First-principles data

r2SCAN+D3(BJ) predicts that ordered Ba0.5Sr0.5Zn2O3 (C2/m) (remark: doubtful: it includes the strain energy of another functional's geometry) has an energy of mixing from SrZn2O3 and BaZn2O3 in the Immm structure of 10.28 meV/atom.